{"formula": "hydroxylated monoclinic HfO2 (-111) facet with 2.3 terminal OH and 2.3 μ-OH groups per nm²", "case": "surface Hf atom (bonded to 6 O; 1.5 Å below the adsorbate-free surface's top heavy atom) beside the adsorbed product of the step O-H* + (O)2Hf(C5H5)(NMe2)* → (O)3Hf(C5H5)* + HNMe2 (earlier: HfCp(NMe2)3 binds at O-H and loses NMe2 as HNMe2, then the grafted group loses NMe2 as HNMe2 to another O-H), adsorption density 0.76 nm⁻²", "xc": "r2SCAN ΔSCF on r2SCAN+rVV10 geometries", "remark": "its lab check passed, but had no case like this; its calibration, in a metal, may not carry over; the product may have lower forms; less sure for a transition metal in a compound", "Hf 4f7/2 XPS peak position on a binding-energy scale zeroed at the adsorbate-free surface's vacuum level and calibrated with one measured line [eV]": 21.73}
{"formula": "α-cristobalite SiO2(101) surface with 4.9 single silanol groups per nm²", "case": "Hf atom (in BCl3HHfO2; bonded to 2 O and 3 Cl, and to O of the surface) of the adsorbed product of the step B-O-H* + HfCl4 → B-O-HfCl3* + HCl (earlier: BCl3 binds at O-H and loses Cl as HCl, then H2O replaces the grafted group's Cl with OH, releasing HCl (twice)), adsorption density 0.61 nm⁻²", "xc": "r2SCAN ΔSCF on r2SCAN+rVV10 geometries", "remark": "its lab check passed, but had no case like this; its calibration, in a metal, may not carry over; the product may have lower forms; less sure for a transition metal in a compound", "Hf 4f7/2 XPS peak position on a binding-energy scale zeroed at the adsorbate-free surface's vacuum level and calibrated with one measured line [eV]": 22.97}